PBEsol on r²SCAN geometries run on stack of ZrO2 (monoclinic, (010) orientation) between TiN(001) electrodes with its oxygen content raised by 5.5 atoms/nm², interstitial O (1.8 Å into the monoclinic ZrO2(010) from the electrode's outer plane; nearest its centre are O at 0.0 Å, Ti at 1.8 Å and Zr at 2.0 Å) in a stack (remark: atoms' shifts narrowly missed their lab check; one small model of the interface; includes a wider rearrangement of the stack) finished: initial-state O 1s BE with the defect minus that without it, for one atom 3.3 Å from the defect center = -0.12 eV, initial-state O 1s BE with the defect minus that without it, for one atom 3.4 Å from the defect center = 0.24 eV, initial-state Ti 2p BE with the defect minus that without it, for one atom 3.4 Å from the defect center = -0.12 eV